Computed values

Task: estimate the r2SCAN+rVV10 result for an antiparallel bilayer of HfSe2 in AbC CbA stacking (under a vertical pressure of 8 GPa, sites lettered from the bottom, anions in capitals) (remark: not checked against measurements).
Answer: relative stacking energy (enthalpy) with AbC AcB set to zero 353.86 meV per unit cell and interlayer distance between facing atomic planes 3.096 Å

Q: What does HSE06-D3(BJ) on r2SCAN+rVV10 geometries give for antiparallel-stacked bilayer PtS2 (AbC CbA) (vertical pressure Pz = 8 GPa, site labels in bottom-up order, uppercase anions) (remark: not checked against measurements; sensitive to the layer spacing, which this method didn't relax)?
A: The relative stacking energy (enthalpy) with AbC AcB set to zero is 597.57 meV per unit cell.

Task: estimate the optB86b-vdW result for an anti-aligned SnSe2 bilayer with a lateral offset midway between those of AbC AcB and AbC BaC stacking (vertical pressure Pz = 2 GPa, site labels in bottom-up order, uppercase anions) (remark: not checked against measurements; sensitive to the choice of valence shells).
Answer: relative stacking energy (enthalpy) with AbC AcB set to zero 49.23 meV per unit cell and interlayer distance between facing atomic planes 2.758 Å

Task: estimate the r2SCAN+rVV10 result for an antiparallel bilayer of SnS2 with its upper layer shifted 1/6 of the cell's long diagonal from AbC CbA stacking (under a vertical pressure of 4 GPa, sites lettered from the bottom, anions in capitals, AbC AcB is at 1/3) (remark: not checked against measurements).
Answer: relative stacking energy (enthalpy) with AbC AcB set to zero 161.37 meV per unit cell, interlayer distance between facing atomic planes 3.002 Å and dipole potential step (upper vacuum relative to lower vacuum) 11.2 mV

Task: estimate the LDA result for an anti-aligned PtSe2 bilayer with a lateral offset midway between those of AbC AcB and AbC BaC stacking (vertical pressure Pz = 1 GPa, site labels in bottom-up order, uppercase anions) (remark: not checked against measurements).
Answer: relative stacking energy (enthalpy) with AbC AcB set to zero 47.16 meV per unit cell and interlayer distance between facing atomic planes 2.692 Å

Q: What does r2SCAN+rVV10 give for an antiparallel bilayer of ZrSe2 with its upper layer shifted 5/12 of the cell's long diagonal from AbC CbA stacking (under a vertical pressure of 4 GPa, sites lettered from the bottom, anions in capitals, AbC AcB is at 1/3) (remark: not checked against measurements)?
A: The relative stacking energy (enthalpy) with AbC AcB set to zero is 20.53 meV per unit cell, the interlayer distance between facing atomic planes is 2.819 Å and the dipole potential step (upper vacuum relative to lower vacuum) is 57.5 mV.

Q: What does HSE06-D3(BJ) on r2SCAN+rVV10 geometries give for an anti-aligned HfS2 bilayer with a lateral offset midway between those of AbC AcB and AbC BaC stacking (vertical pressure Pz = 1 GPa, site labels in bottom-up order, uppercase anions) (remark: not checked against measurements; sensitive to the layer spacing, which this method didn't relax)?
A: The relative stacking energy (enthalpy) with AbC AcB set to zero is 23.87 meV per unit cell.